First-principles data

r2SCAN+rVV10 predicts that the reaction Si-O + H2O → Si-OH + H-O of one molecule with one Si-O bond in Si₄₂C₁₀O₆₄ model of amorphous silicon oxycarbide containing 9 at.% carbon and no hydrogen (lowest obtained in a survey of bonds of the same type) (remark: barely checked against measurements; the glass is a bond-switching model; probably about 0.2 eV too low, to judge by coupled cluster on molecules) has a transition-state energy (relative to the free gas and the empty glass) of -0.21 eV.
rev-vdW-DF2 with HSE06 band edges predicts that a Mn-for-Y substitution in cubic O3Y2 (site 8a, first shell 6 × O at 2.28 Å on average, μ_i = μ_i(elemental)) (remark: not checked against measurements) has a formation energy with Fermi level in mid gap of 5.79 eV and a most stable charge with Fermi level in mid gap of 0.00 e.
r2SCAN+rVV10 predicts that zinc blende ZnO (fully relaxed cell) (remark: not checked against measurements) has an energy relative to the wurtzite phase of 17.4 meV per formula unit.
r2SCAN+rVV10 gives SiH₃(NiPr₂)/a-Al₂O₃ (7.2 F nm⁻²) (non-dissociative adsorption, θ = 0.90 nm⁻²) (remark: one small patch, and a learned potential made the glass; the surface is metastable, as it has a lower form; a bond of the surface opens) a deformation energy of the surface of 1.22 eV, a deformation energy of the adsorbate of 0.62 eV, an interaction energy of the deformed adsorbate and surface of -3.11 eV and a nonlocal dispersion term of the adsorption energy of -0.53 eV.
r2SCAN-D4/SMD//B3LYP-D4 gives the aqueous reaction Si(OH)2(OSiH3)(C(CH3)3) + H2O → Si(OH)3(C(CH3)3) + SiH3(OH) (1 M undissociated species in pure water, implicit solvent only) (remark: checked against only a few measurements) a Gibbs energy of reaction at 25 °C of 5.0 kJ/mol.
optB88-vdW//rev-vdW-DF2 predicts that the surface reaction Si₂H₆* + Cl* → SiH₃SiH₂* + HCl* on the Si-terminated (111) surface of C54 TiSi₂ (remark: not checked against measurements) has a reaction energy (each species adsorbed separately) of 0.70 eV.
RPBE//rev-vdW-DF2 predicts that NH₂ on N-precovered Ru(0001) (5.9 N/nm²) (A = 1.02 nm²) (remark: the same calculation in rev-vdW-DF2 missed its lab check on clean surfaces) has a formation energy (against NH3(g) and H2(g)) of 0.02 eV and a change in adsorption energy from the clean surface (positive if weaker) of 0.21 eV.
DD-PBE0 predicts that a substitutional nitrogen impurity (N_O) in an amorphous oxide of In and Zn in the atomic ratio 5:1 (on O site, pre-defect bond distances to Zn/In/In = 1.90/2.09/2.22 Å) (remark: a learned potential made the glass; not checked against measurements, and a related check on crystals missed; a single hole may be bound too weakly; one site in one model) has a transition level below conduction band (+1/0) of 0.12 eV, a transition level below conduction band (0/-1) of -0.11 eV, a transition level above valence band (+1/0) of 2.54 eV and a transition level above valence band (0/-1) of 2.76 eV.
rev-vdW-DF2//r2SCAN+rVV10 predicts that SiHMe3 adsorbed on amorphous Si3N4 with 4.3 NH2 and 4.3 NH per nm² (non-dissociative adsorption, θ = 0.86 nm⁻²) (remark: not checked against measurements; one small patch, and a learned potential made the glass; the surface is metastable, as it has a lower form; at best metastable, as a reacted form is lower in r2SCAN+rVV10) has an adsorption energy (negative if bound) of -0.40 eV.
rev-vdW-DF2 gives the reaction Al(CH3CH(CH2)CH3)(CH2CHCH2)* → Al(CH3CH(CH2)CH3)* + CH2CHCH2* on Al/Ir-terminated IrAl(110) (remark: this method missed its lab check) an activation barrier from the adsorbed reactant of 0.28 eV.
r2SCAN-D4//PBE0-D3(BJ) gives the gas-phase reaction SiCl3(NHMe) → SiHCl3 + HN=CH2 (remark: not checked against measurements) a reaction enthalpy at 298 K of 187.9 kJ/mol.
r2SCAN-D4//ωB97X-D3(BJ) gives the gas-phase DEA reaction ZrF₃(NH₂) + e⁻ → ZrF₂(NH₂)⁻ + F (remark: not checked against measurements) a thermochemical threshold energy at 0 K of 6.19 eV.
r2SCAN predicts that wurtzite-type AlN with magnesium substituted on 16.7% and silicon on 16.7% of the cation sites (zero external stress, random alloy modelled by one Al₃₂Mg₈Si₈N₄₈ SQS, no domain walls) (remark: the same calculation in r2SCAN+rVV10 missed its lab check) has a piezoelectric constant d33 of 5.3 pm/V, a piezoelectric constant d31 of -2.2 pm/V, a piezoelectric constant d15 of -2.6 pm/V and a piezoelectric constant d33,f of a clamped film (along c) of 4.01 pm/V.
r2SCAN+rVV10//rev-vdW-DF2 predicts that CO2 adsorbed on Si-terminated tetragonal WSi2(112) (remark: the same calculation in rev-vdW-DF2 missed its lab check) has an adsorption energy (negative if bound) of -1.12 eV and a formation energy (against H2O(g), CH4(g) and H2(g)) of 1.21 eV.
DD-r2SCAN predicts that Mo(Zr) in monoclinic ZrO₂ (N↑ − N↓ equivalent to 2 μB at q = 0 and 3 μB at q = -1) (remark: the host also self-traps holes; such values missed their lab check) has a vertical emission energy if radiative (hole capture at charge -1) of 2.85 eV and a vertical photoionization energy (hole release from charge 0) of 5.58 eV.
RPBE//r2SCAN+rVV10 gives the etch step (*O)(*Si)(*SiH)SiF + HF(g) + H2O(g) → (*Si)(*SiH)SiF2···*OH + H2O(g) (HF adding across the Si-O back bond, with H2O as the proton's relay; O inserted in one of its back bonds) on Si(100)-(2×1), with one H on each dimer atom (1.18 nm² cell) (remark: not checked against measurements) a co-adsorption energy of both molecules before reaction (negative if bound) of -0.28 eV, a reaction energy (from the separated reactants to the separated products) of 0.73 eV, a reaction energy (from the separated reactants to the separated products, at the best site found) of 0.55 eV and a reaction energy (from the separated reactants to the adsorbed products, before desorption) of 0.38 eV.